rock-salt PbTe [Fm-3m], (001) surface, 19.3 Å film; PBEsol; calculated Eg^dir: 0.870 eV; vs experiment: bulk PbTe (rocksalt, Fm-3m): smallest direct gap = 0.32 eV (300 K)
theta-Al2O3, (100) facet, 22.9 Å thick film; HSE06@PBE; calculated Eg^dir: 6.427 eV; vs experiment: bulk Al2O3 (α (sapphire), R-3c): band gap = 8.8 eV